{"formula": "orthorhombic Zn10Pd2Sc", "sg": "Fmmm", "xc": "DFT (r2SCAN)", "reflectance at a wavelength of 450 nm [%]": 56, "reflectance at a wavelength of 550 nm [%]": 55, "reflectance at a wavelength of 633 nm [%]": 62, "reflectance at a wavelength of 650 nm [%]": 64}
{"formula": "orthorhombic Ir3TaTi2", "sg": "Pmma", "xc": "DFT (r2SCAN)", "reflectance at a wavelength of 450 nm [%]": 55, "reflectance at a wavelength of 550 nm [%]": 53, "reflectance at a wavelength of 633 nm [%]": 57, "reflectance at a wavelength of 650 nm [%]": 57}
{"formula": "CuAs", "sg": "P63/mmc", "xc": "DFT (r2SCAN)", "reflectance at a wavelength of 450 nm [%]": 78, "reflectance at a wavelength of 550 nm [%]": 79, "reflectance at a wavelength of 633 nm [%]": 81, "reflectance at a wavelength of 650 nm [%]": 81}
{"formula": "Sc2Pd4InSn", "sg": "R-3m", "xc": "DFT (r2SCAN)", "reflectance at a wavelength of 450 nm [%]": 34, "reflectance at a wavelength of 550 nm [%]": 35, "reflectance at a wavelength of 633 nm [%]": 55, "reflectance at a wavelength of 650 nm [%]": 59}
{"formula": "hexagonal Ni8ZrYB2", "sg": "P6/mmm", "xc": "DFT (r2SCAN)", "reflectance at a wavelength of 450 nm [%]": 63, "reflectance at a wavelength of 550 nm [%]": 62, "reflectance at a wavelength of 633 nm [%]": 62, "reflectance at a wavelength of 650 nm [%]": 62}
{"formula": "orthorhombic Ga5Rh6Ta", "sg": "Cmmm", "xc": "DFT (r2SCAN)", "reflectance at a wavelength of 450 nm [%]": 50, "reflectance at a wavelength of 550 nm [%]": 49, "reflectance at a wavelength of 633 nm [%]": 47, "reflectance at a wavelength of 650 nm [%]": 47}
{"formula": "Ba2PtCu", "sg": "P21/m", "xc": "DFT (r2SCAN)", "reflectance at a wavelength of 450 nm [%]": 39, "reflectance at a wavelength of 550 nm [%]": 41, "reflectance at a wavelength of 633 nm [%]": 44, "reflectance at a wavelength of 650 nm [%]": 45}
{"formula": "monoclinic Cu2Na2S3", "sg": "C2/m", "xc": "DFT (r2SCAN)", "reflectance at a wavelength of 450 nm [%]": 13, "reflectance at a wavelength of 550 nm [%]": 15, "reflectance at a wavelength of 633 nm [%]": 17, "reflectance at a wavelength of 650 nm [%]": 16}
{"formula": "BaPd3P2", "sg": "C2/m", "xc": "DFT (r2SCAN)", "reflectance at a wavelength of 450 nm [%]": 39, "reflectance at a wavelength of 550 nm [%]": 41, "reflectance at a wavelength of 633 nm [%]": 50, "reflectance at a wavelength of 650 nm [%]": 51}
{"formula": "monoclinic V4Ti2Si3C3", "sg": "C2/c", "xc": "DFT (r2SCAN)", "reflectance at a wavelength of 450 nm [%]": 42, "reflectance at a wavelength of 550 nm [%]": 48, "reflectance at a wavelength of 633 nm [%]": 47, "reflectance at a wavelength of 650 nm [%]": 47}
{"formula": "hexagonal Hg2Na", "sg": "P6/mmm", "xc": "DFT (r2SCAN)", "reflectance at a wavelength of 450 nm [%]": 52, "reflectance at a wavelength of 550 nm [%]": 64, "reflectance at a wavelength of 633 nm [%]": 69, "reflectance at a wavelength of 650 nm [%]": 70}
{"formula": "BaRh2Si", "sg": "Pmmn", "xc": "DFT (r2SCAN)", "reflectance at a wavelength of 450 nm [%]": 46, "reflectance at a wavelength of 550 nm [%]": 51, "reflectance at a wavelength of 633 nm [%]": 50, "reflectance at a wavelength of 650 nm [%]": 49}
{"formula": "ZrNiAl2", "sg": "Cmcm", "xc": "DFT (r2SCAN)", "reflectance at a wavelength of 450 nm [%]": 46, "reflectance at a wavelength of 550 nm [%]": 52, "reflectance at a wavelength of 633 nm [%]": 55, "reflectance at a wavelength of 650 nm [%]": 55}
{"formula": "trigonal Bi2AuPd", "sg": "P-3m1", "xc": "DFT (r2SCAN)", "reflectance at a wavelength of 450 nm [%]": 62, "reflectance at a wavelength of 550 nm [%]": 67, "reflectance at a wavelength of 633 nm [%]": 71, "reflectance at a wavelength of 650 nm [%]": 72}
{"formula": "Zr2AlGe3", "sg": "Amm2", "xc": "DFT (r2SCAN)", "reflectance at a wavelength of 450 nm [%]": 52, "reflectance at a wavelength of 550 nm [%]": 52, "reflectance at a wavelength of 633 nm [%]": 50, "reflectance at a wavelength of 650 nm [%]": 50}
{"formula": "tetragonal AlHfIr2", "sg": "P4/mmm", "xc": "DFT (r2SCAN)", "reflectance at a wavelength of 450 nm [%]": 48, "reflectance at a wavelength of 550 nm [%]": 44, "reflectance at a wavelength of 633 nm [%]": 41, "reflectance at a wavelength of 650 nm [%]": 41}
{"formula": "NbVP", "sg": "Pnma", "xc": "DFT (r2SCAN)", "reflectance at a wavelength of 450 nm [%]": 53, "reflectance at a wavelength of 550 nm [%]": 56, "reflectance at a wavelength of 633 nm [%]": 58, "reflectance at a wavelength of 650 nm [%]": 59}
{"formula": "orthorhombic RhPtSr2N2", "sg": "Pmmm", "xc": "DFT (r2SCAN)", "reflectance at a wavelength of 450 nm [%]": 37, "reflectance at a wavelength of 550 nm [%]": 31, "reflectance at a wavelength of 633 nm [%]": 48, "reflectance at a wavelength of 650 nm [%]": 51}
{"formula": "rhombohedral Th2CP", "sg": "R-3m", "xc": "DFT (r2SCAN)", "reflectance at a wavelength of 450 nm [%]": 33, "reflectance at a wavelength of 550 nm [%]": 31, "reflectance at a wavelength of 633 nm [%]": 34, "reflectance at a wavelength of 650 nm [%]": 35}
{"formula": "monoclinic Ga2Ni4Y2Ba", "sg": "C2/m", "xc": "DFT (r2SCAN)", "reflectance at a wavelength of 450 nm [%]": 52, "reflectance at a wavelength of 550 nm [%]": 53, "reflectance at a wavelength of 633 nm [%]": 54, "reflectance at a wavelength of 650 nm [%]": 55}
{"formula": "monoclinic IrMg3La", "sg": "P21/m", "xc": "DFT (r2SCAN)", "reflectance at a wavelength of 450 nm [%]": 57, "reflectance at a wavelength of 550 nm [%]": 59, "reflectance at a wavelength of 633 nm [%]": 62, "reflectance at a wavelength of 650 nm [%]": 62}
{"formula": "orthorhombic Ir2RuNi2", "sg": "Immm", "xc": "DFT (r2SCAN)", "reflectance at a wavelength of 450 nm [%]": 73, "reflectance at a wavelength of 550 nm [%]": 76, "reflectance at a wavelength of 633 nm [%]": 77, "reflectance at a wavelength of 650 nm [%]": 77}
{"formula": "tetragonal Zn5Au4Hf", "sg": "P4/mmm", "xc": "DFT (r2SCAN)", "reflectance at a wavelength of 450 nm [%]": 57, "reflectance at a wavelength of 550 nm [%]": 63, "reflectance at a wavelength of 633 nm [%]": 70, "reflectance at a wavelength of 650 nm [%]": 71}
{"formula": "orthorhombic Ag2Mg9Ba3", "sg": "Immm", "xc": "DFT (r2SCAN)", "reflectance at a wavelength of 450 nm [%]": 63, "reflectance at a wavelength of 550 nm [%]": 66, "reflectance at a wavelength of 633 nm [%]": 71, "reflectance at a wavelength of 650 nm [%]": 71}